First-principles data

Crystal	Space group	System	Method	Remark	Result
HfRb2Cl6	R-3, #148	(0001) slab, slab thickness = 11.6 Å	PBEsol	-	CBM depth below vacuum 2.71 eV
Sr2BiSbO2S3	Cm	-	PBEsol	-	ΔEf -1.59 eV per atom
In2ZnGeN4	I-42m, #121	(100) slab, slab thickness = 4.8 Å	PBEsol	-	work function 5.83 eV
MnCa2I6	R-3, #148	-	r²SCAN+rVV10	-	unit-cell edge length a 7.547 angstrom; c lattice constant 20.76 angstrom; ρ 4.362 g/cm³; average nearest-neighbor distance 2.974 angstrom; average interlayer distance d 6.919 angstrom
Al5In	P4/mmm, #123	(110) slab, slab thickness = 4.2 Å	r²SCAN+rVV10	doubtful	density of states N(E) averaged over approximately EF ± 0.2 eV 0.552 states/eV per atom
C11b AlCr2	-	-	HSE06	-	density of states N(E) averaged over approximately EF ± 0.4 eV 0.469 states/eV per atom
Sn3Pd2RhY3	P-62m, #189	(10-10) slab, slab thickness = 13.0 Å	r2SCAN	-	surface energy per unit area 1.36 J/m^2
PdCu4In	F-43m	Zn substituting for Cu, 1 in 16	HSE06	-	ΔE_sub -0.26 eV
Co3AsO8	R-3m, #166	Te-on-As substitution (TeAs), 1-in-4 replacement	PBEsol	-	ΔE_sub 0.79 eV
GaIn3Rh4Zr4	Imm2, #44	-	PET-MAD-S 1.6 (machine-learned potential)	-	aggregate shear-wave velocity VS 1.718 km/s; Debye temperature (elastic) 219.3 K
Mg2ZrSc5Ru4	I4/mmm	-	PET-MAD-S 1.6 (machine-learned potential)	-	ΔEf -0.53 eV per atom
Ir2SrO6	P-31m, #162	-	HSE06	doubtful: it includes the strain energy of another functional's geometry	ΔEf -1.20 eV per atom
SnSc2Mg	P4/mmm, #123	neutral Sc antisite on the Sn site (ScSn), supercell of 32 atoms	PBEsol	-	density of states N(E) averaged over approximately EF ± 0.4 eV 1.040 states/eV per atom
ZnRu2Y3	P4/mmm, #123	(110) slab, slab thickness = 4.8 Å	r2SCAN	-	work function 3.20 eV
Al2RhLa	Cmcm, #63	-	r2SCAN	-	ΔEf -0.84 eV per atom
HfZr3O8	C222	Nb substituting for Zr (site 1 of 2), 1 in 12	r2SCAN	-	total spin moment ms of the cell 1 μ_B; maximum site-projected spin moment 0.539 μ_B
CuYSb2	P4/nmm, #129	(100) slab, slab thickness = 8.5 Å	HSE06	-	work function 4.17 eV
Sr5Ag2In	Fmmm	neutral In vacancy, 32-atom cell	r2SCAN	-	density of states N(E) averaged over approximately EF ± 0.4 eV 0.751 states/eV per atom
Cu4Ag5	P-3m1, #164	-	EAM (force field)	-	B0 131 GPa
AuRhMg2	P4/mmm, #123	(110) slab, slab thickness = 6.9 Å	PBEsol	-	surface energy per unit area 1.35 J/m^2
Al6CoRu5	P4/mmm, #123	-	r²SCAN+SOC	-	density of states N(E) averaged over approximately EF ± 0.4 eV 0.672 states/eV per atom
In5YLa4	P4/mmm, #123	(110) slab, slab thickness = 10.8 Å	optB88-vdW	-	work function 3.22 eV
Hg4Se3Te	Pmn21, #31	neutral vacant Hg site (VHg) (site 1 of 3), supercell of 32 atoms	rMS-RPBEl	doubtful: the moment doesn't fit the electron count, so bands are partly filled on this k-mesh	total spin moment ms of the cell 1.203 μ_B; maximum site-projected spin moment 0.062 μ_B
ilmenite-type ZnSiO3	R-3, #148	Pt-on-Zn substitution (PtZn), Pt doping level: 12.5%	r2SCAN	-	total spin moment ms of the cell 2 μ_B; maximum site-projected spin moment 1.288 μ_B